PBEsol+DMFT gives tetragonal Ti3Pd2 (110) (space group P4/mmm) (4.0 Å thick) a largest lasting moment of a d shell in the paramagnet of 0.766 μB, a largest instantaneous moment of a d shell of 1.789 μB and a mass enhancement of the quasiparticles of 1.599.
PBEsol+DMFT predicts that rhombohedral NbCo2Ni (0001) (space group R-3m) (6.2 Å thick) has a largest lasting moment of a d shell in the paramagnet of 0.495 μB, a largest instantaneous moment of a d shell of 1.782 μB and a mass enhancement of the quasiparticles of 1.806.
PBEsol+DMFT gives tetragonal MnNi6Al (space group P4/mmm) a largest lasting moment of a d shell in the paramagnet of 3.411 μB and a largest instantaneous moment of a d shell of 3.607 μB.
PBEsol+DMFT predicts that substitutional Pt on the Pd site (PtPd) (site 1 of 3) in orthorhombic Pd4NiCuSn2 (space group Pmmm) (Pt doping level: 12.5%) has a largest lasting moment of a d shell in the paramagnet of 0.065 μB and a largest instantaneous moment of a d shell of 0.976 μB.
PBEsol+DMFT gives Hf substituting for Ir in NbIr3 (space group Pm-3m) (1 in 24) a largest lasting moment of a d shell in the paramagnet of 0.075 μB and a largest instantaneous moment of a d shell of 1.696 μB.
PBEsol+DMFT predicts that substitutional Ni on the Pd site (NiPd) in cubic HfCoPdIn (space group F-43m) (1 out of 8) has a largest lasting moment of a d shell in the paramagnet of 0.902 μB and a largest instantaneous moment of a d shell of 1.575 μB.
PBEsol+DMFT predicts that rhombohedral InCrO3 (10-11) (space group R-3) (8.6 Å thick) has a largest lasting moment of a d shell in the paramagnet of 2.891 μB and a largest instantaneous moment of a d shell of 3.050 μB.
PBEsol+DMFT predicts that trigonal Co3AuSn2 (10-10) (space group P-3m1) (7.5 Å thick) has a largest lasting moment of a d shell in the paramagnet of 1.372 μB, a largest instantaneous moment of a d shell of 1.785 μB and a mass enhancement of the quasiparticles of 3.486.
PBEsol+DMFT predicts that Ru substituting for Zn in orthorhombic ZnSiN2 (space group Pna21) (25% Ru) has a largest lasting moment of a d shell in the paramagnet of 1.730 μB and a largest instantaneous moment of a d shell of 2.026 μB.
PBEsol+DMFT predicts that Ir substituting for Co in CoPt7 (space group Fm-3m) (1 in 4) has a largest lasting moment of a d shell in the paramagnet of 1.851 μB and a largest instantaneous moment of a d shell of 1.992 μB.
PBEsol+DMFT gives a neutral Mn-on-Sb antisite in Mn2CoSb (space group F-43m) (32-atom cell) a largest lasting moment of a d shell in the paramagnet of 3.443 μB and a largest instantaneous moment of a d shell of 3.608 μB.
PBEsol+DMFT predicts that a neutral vacant O site (VO) (1-fold site) in rhombohedral CaNi2P2O8 (space group R-3) (supercell size: 52 atoms) has a largest lasting moment of a d shell in the paramagnet of 1.884 μB and a largest instantaneous moment of a d shell of 1.915 μB.
PBEsol+DMFT gives cubic MnRhNiGa (110) (space group F-43m) (8.3 Å thick) a largest lasting moment of a d shell in the paramagnet of 4.000 μB and a largest instantaneous moment of a d shell of 4.088 μB.
PBEsol+DMFT predicts that ZrPdAg (space group I4mm) has a largest lasting moment of a d shell in the paramagnet of 0.000 μB, a largest instantaneous moment of a d shell of 0.777 μB and a mass enhancement of the quasiparticles of 1.005.
PBEsol+DMFT predicts that a neutral Bi-on-Mo antisite defect (BiMo) (5-fold site) in triclinic CuBiMo2O8 (space group P1) (supercell size: 36 atoms) has a largest lasting moment of a d shell in the paramagnet of 0.868 μB and a largest instantaneous moment of a d shell of 0.960 μB.
PBEsol+DMFT gives orthorhombic Fe2Co3Ir7 (space group Cmmm) a largest lasting moment of a d shell in the paramagnet of 1.614 μB, a largest instantaneous moment of a d shell of 2.342 μB and a mass enhancement of the quasiparticles of 2.071.
PBEsol+DMFT gives substitutional As on the Se site (AsSe) (site 4 of 5) in triclinic Mo4ReS5Se5 (space group P1) (1 out of 10) a largest lasting moment of a d shell in the paramagnet of 0.068 μB and a largest instantaneous moment of a d shell of 1.757 μB.
PBEsol+DMFT predicts that rhombohedral TiBiAl2O6 (space group R3) has a largest lasting moment of a d shell in the paramagnet of 0.971 μB and a largest instantaneous moment of a d shell of 1.305 μB.
PBEsol+DMFT predicts that hexagonal YV6Sn6 (space group P6/mmm) has a largest lasting moment of a d shell in the paramagnet of 0.282 μB and a largest instantaneous moment of a d shell of 1.947 μB.
PBEsol+DMFT gives hexagonal Na6FeS4 (space group P6_3mc) a largest lasting moment of a d shell in the paramagnet of 3.355 μB and a largest instantaneous moment of a d shell of 3.424 μB.
PBEsol+DMFT gives substitutional Nb on the Mo site (NbMo) in rhombohedral MoAgCl6 (space group R-3) (1 out of 4) a largest lasting moment of a d shell in the paramagnet of 0.981 μB and a largest instantaneous moment of a d shell of 1.886 μB.
PBEsol+DMFT gives substitutional Cu on the Mn site (CuMn) in tetragonal TiMnRh2 (space group P4/mmm) (1 out of 8) a largest lasting moment of a d shell in the paramagnet of 4.047 μB and a largest instantaneous moment of a d shell of 4.134 μB.
PBEsol+DMFT predicts that wolframite-type NiWO4 (remark: not the ground state) has a largest lasting moment of a d shell in the paramagnet of 1.852 μB and a largest instantaneous moment of a d shell of 1.896 μB.
PBEsol+DMFT gives a neutral S interstitial in BeY3CrS7 (space group P63) (24-atom cell) (remark: not the ground state) a largest lasting moment of a d shell in the paramagnet of 3.001 μB and a largest instantaneous moment of a d shell of 3.239 μB.